First-principles data

isolated Mo(ads) at step B (triangular microfacet) of Mg(0001) by RPBE (remark: the adatom is metastable, as it's lower once it enters or rearranges the surface; functionals disagree on its spin) → energy at the step's foot relative to the terrace -0.824 eV
a single Zn adatom at a B step (with a triangular microfacet) of Au(111) by DFT-PBEsol → energy at the step's foot relative to the terrace -0.547 eV
isolated Al(ads) at step B (triangular microfacet) of Hf(0001) by RPBE → energy at the step's foot relative to the terrace -0.665 eV
single Ta adatom at a type-A step edge (square microfacet) of Pd(111) by RPBE (remark: the adatom is metastable, as it's lower once it enters or rearranges the surface; the slab's magnetism may be an artefact) → energy at the step's foot relative to the terrace -1.446 eV
a single Ni adatom at an A step (with a square microfacet) of Ag(111) by r2SCAN+rVV10 (remark: functionals disagree on its spin) → energy at the step's foot relative to the terrace -0.701 eV
a single Pd adatom at a close-packed step of Cu(100) by r2SCAN+rVV10 → energy at the step's foot relative to the terrace -0.512 eV
a single Mo adatom at a B step (with a triangular microfacet) of Re(0001) by r2SCAN+rVV10 → energy at the step's foot relative to the terrace -0.815 eV
single iridium adatom at a close-packed step of Nb(110) by DFT-PBEsol (remark: the adatom is metastable, as it's lower once it enters or rearranges the surface) → energy at the step's foot relative to the terrace -0.778 eV
isolated Mg(ads) at step B (triangular microfacet) of Pt(111) by DFT-PBEsol → energy at the step's foot relative to the terrace -0.700 eV